Calculated properties

- fifth intermediate in the aqueous cleavage of the Si-N bond of SiF2-NH in the ring SiF2NH(SiH2NH)2 (a cluster model of silicon nitride) by water (helped by H3PO4), 3 further explicit waters, etchant at 1 mol/L, associative path; at this point: adduct: ωB97M-V/SMD//B3LYP-D4 Si-N Wiberg bond order (bond to the leaving group) 0.44, partial charge on the central Si from IAO population analysis 1.93 e, charge of the departing N atom in the intrinsic atomic orbital basis -0.96 e, new-bond Si–O Wiberg index 0.81